Calculated properties

Hf$_2$WTe$_2$ [I4/mmm, No. 139] | r²SCAN+rVV10 | crystallographic density D$_x$ 11.42 g/cm^3 | energy relative to competing phases 145 meV per atom | cohesive energy 5.88 eV per atom | DOS at the Fermi level 0.45 per eV per atom